{"formula": "monoclinic WMnSiS6", "sg": "Pm", "xc": "r2SCAN+rVV10", "crystal density [g/cc]": 4.65, "decomposition energy (negative if stable) [meV/atom]": 41, "cohesion energy [eV per atom]": 4.69}
{"formula": "GdBiO3", "sg": "P63cm", "xc": "DFT-r2SCAN", "remark": "the magnetic order is undecided", "maximum magnetic moment on an individual atom [μ_B]": 6.89, "magnetisation μ0M [T]": 0.33, "magnetic energy difference ΔE = E_other − EFM (lowest-energy other order) [meV per magnetic atom]": -2}
{"formula": "Zr2RuO6", "sg": "P21/c", "xc": "DFT-r2SCAN", "formation energy [eV per atom]": -2.75}
{"formula": "orthorhombic Fe3O4F", "sg": "Cmcm", "xc": "DFT-HSE06", "computed Eg [eV]": 3.30}
{"formula": "CsScGeSe4", "sg": "I-4", "xc": "G0W0 from r2SCAN, before the exciton", "computed G₀W₀ quasiparticle gap (excitonic effects neglected) [eV]": 3.87}
{"formula": "tetragonal PtCo3", "sg": "P4/mmm", "xc": "r2SCAN+DMFT at 600 K with a fixed double counting", "smaller of the magnetic-ion shares of the valence and conduction band edge states in DMFT, taken as 0 when no gap exists or a wide band sets it [%]": 0.00}
{"formula": "alpha-dinitrogen tetroxide", "xc": "r2SCAN+U+rVV10", "magnetization M [μB per atom]": 0.00}
{"formula": "rhombohedral Pd5CoGe3", "sg": "R3m", "xc": "DFT-r2SCAN", "magnetization M [μB per atom]": 0.15}
{"formula": "KBaBi2MnFe3O10", "sg": "Pmm2", "xc": "DFT-r2SCAN", "maximum magnetic moment on an individual atom [μ_B]": 3.65, "magnetisation μ0M [T]": 0.00, "magnetic energy difference ΔE = E_other − EFM (lowest-energy other order) [meV per magnetic atom]": -291}
{"formula": "monoclinic Ca2SbN3", "sg": "C2/m", "xc": "DFT-HSE06", "computed Eg [eV]": 2.32}
{"formula": "rhombohedral RuFe3Y2(10-17) surface", "sg": "R-3m", "xc": "DFT-PBEsol", "γ_surf [J m-2]": 2.01}
{"formula": "Na8ZnMn2O3F8", "sg": "Cm", "xc": "r2SCAN+U", "modulus of rigidity (G) [GPa]": 41, "Young's modulus [GPa]": 100}
{"formula": "hexagonal SnGeSiS6", "sg": "P6322", "xc": "r2SCAN+rVV10", "magnetization M [μB per atom]": 0.00}
{"formula": "triclinic CrMnBaO6", "sg": "P-1", "xc": "r2SCAN+U", "volume [Å^3/atom]": 14.4}
{"formula": "Co2Sn2Ge", "sg": "Pmma", "xc": "DFT-r2SCAN", "formation energy [eV per atom]": 0.05}
{"formula": "tetragonal PdCo2Te2", "sg": "I4/mmm", "xc": "DFT-r2SCAN", "computed Eg [eV]": 0.00}
{"formula": "CsHgSI", "sg": "P21/m", "xc": "DFT-HSE06", "computed Eg [eV]": 1.93}
{"formula": "orthorhombic CuPtHf", "sg": "Cmcm", "xc": "DFT-r2SCAN", "magnetization M [μB per atom]": 0.00}
{"formula": "monoclinic tetraphosphorus nonaoxide (P4O9)", "sg": "P21/m", "case": "(100) surface plane", "xc": "r2SCAN+rVV10", "valence band maximum below the vacuum level [eV]": 7.57}
{"formula": "rhombohedral Hf11N12", "sg": "R-3m", "xc": "DFT-r2SCAN", "formation energy [eV per atom]": -1.84}
{"formula": "cubic GaCuCs2Cl6", "sg": "Fm-3m", "xc": "HSEsol", "computed smallest valence-to-conduction band separation at the same k-point [eV]": 1.32, "computed electronic band gap Eg with SOC included [eV]": 1.31, "crystal density [g/cc]": 4.18, "decomposition energy (negative if stable) [meV/atom]": 85}
{"formula": "2H-chromium disulfide", "xc": "DFT-r2SCAN", "magnetization M [μB per atom]": 0.00}
{"formula": "tetragonal HfInAuF6", "sg": "P-42m", "xc": "DFT-r2SCAN", "volume [Å^3/atom]": 18.3}
{"formula": "tetragonal AlMn2AgTe4(102) surface", "sg": "P-4m2", "xc": "r2SCAN+rVV10", "remark": "perhaps lowered by a distortion", "γ_surf [J m-2]": 0.54}
{"formula": "Th3P2N2", "sg": "R-3m", "xc": "DFT-r2SCAN", "magnetization M [μB per atom]": 0.00}
{"formula": "trigonal SiB2CS2", "sg": "P3m1", "xc": "the RPA on formation and cohesion (on r2SCAN's orbitals)", "RPA energy of formation ΔEf [eV per atom]": -0.46, "RPA atomization energy per atom [eV per atom]": 5.16}
{"formula": "orthorhombic ZrNiMgO4", "sg": "Pnma", "xc": "r2SCAN+U", "maximum magnetic moment on an individual atom [μ_B]": 1.66, "magnetisation μ0M [T]": 0.00, "magnetic energy difference ΔE = E_other − EFM (lowest-energy other order) [meV per magnetic atom]": -1}
{"formula": "orthorhombic Ti3SiO6", "sg": "P212121", "xc": "r2SCAN+U", "computed Eg [eV]": 1.51}
{"formula": "monoclinic CuNi2Li6N3", "sg": "C2/m", "xc": "r2SCAN+DMFT at 600 K with a fixed double counting, paramagnetic", "PM-state E_gap (DMFT) [eV]": 0.0, "largest DMFT instantaneous local moment m_inst along the spin quantisation axis [μ_B]": 1.07, "largest persistent on-site moment along one axis in the paramagnetic DMFT solution [μ_B]": 0.47}
{"formula": "hexagonal Ta5CN4(10-10) surface", "sg": "P-6m2", "xc": "DFT-r2SCAN", "γ_surf [J m-2]": 3.04}
{"formula": "orthorhombic Ta2TiO7", "sg": "Pnna", "case": "spin-unpolarized", "xc": "r2SCAN+rVV10", "volume [Å^3/atom]": 11.4}
{"formula": "monoclinic Cs2Se2O7(001) surface", "sg": "C2/c", "xc": "DFT-r2SCAN", "γ_surf [J m-2]": 0.17}